First-principles data

formula & system & functional & E_sol(Y_W) [eV] & enthalpy of solution of Y substituting for W at the solubility limit [eV] & volume change per Y atom substituting for W [Å³] \\
\hline
A15 tungsten & dilute solid solution of yttrium & r²SCAN & 2.75 & 2.75 & 7.1 \\